Calculations on the reaction O-ZnMe* + H → O-Zn(CH2)* + H2 (hydrogen abstraction by a radical; following O-H* + ZnMe2 → O-ZnMe* + CH4; the grafted Zn is bonded to one O of the surface) on α-cristobalite SiO2(101) surface with a single-silanol density of 4.9 nm⁻² (1.63 nm² supercell) with RPBE//r²SCAN+rVV10 (remark: not checked against measurements) yield an Ea (relative to the adsorbed state) of 0.22 eV, a relative energy of the transition state (zero = separated reactants) of 0.31 eV, a backward barrier from the adsorbed products of 0.38 eV and an overall activation energy, largest rise from any state to a later one, with desorption included of 0.31 eV.